Computed values

When K2Te (Fm-3m) (+4.5% shear strain between [001] and [110]) is calculated with LDA, the strain energy is 1.898 meV per atom and the shear stress is 0.329 GPa.

When Co$_{3}$NiGe$_{4}$ (R3) ((0001) in-plane biaxial strain of -0.8%) is calculated with LDA, the strain energy is 1.521 meV per atom and the mean in-plane stress σ$_{∥}$ (positive = tensile) is -2.683 GPa.

We ran SCAN on α-quartz silicon dioxide ((0001) in-plane biaxial strain of -1.6%) (remark: doubtful: it includes the strain energy of another functional's geometry) and found that its strain energy is 5.515 meV per atom.

We ran GGA-PBEsol on W3MoO12 (I4mm) (-1.5% biaxial strain in the (100) plane) and found that its strain energy is 10.21 meV per atom and its mean in-plane stress σ$_{∥}$ (positive = tensile) is -7.759 GPa.

We ran PET-OMat-S (machine-learned potential) on IrCo (R$\bar{3}$m) (under biaxial strain of -2.4% in the (0001) plane, other dimensions fixed) and found that its strain energy is 24.93 meV per atom and its mean in-plane stress σ$_{∥}$ (positive = tensile) is -13.21 GPa.

We ran PET-OMat-S+D3(BJ) (machine-learned potential) on zinc metatitanate (Pna2$_{1}$) ((001) in-plane biaxial strain of +3%) and found that its strain energy is 14.09 meV per atom and its mean in-plane stress σ$_{∥}$ (positive = tensile) is 6.779 GPa.

When Cd2PI (R3m) (+2% uniaxial strain along [1-100]) is calculated with LDA, the strain energy is 2.033 meV per atom and the applied uniaxial stress (σ > 0 for tension) is 1.102 GPa.

When Hg$_{3}$Zn$_{2}$Se$_{2}$Te$_{3}$ (R3m) (+1.2% [11$\bar{2}$0] uniaxial strain) is calculated with PET-OMAD-S (machine-learned potential), the strain energy is 0.445 meV per atom and the applied uniaxial stress (σ > 0 for tension) is 0.429 GPa.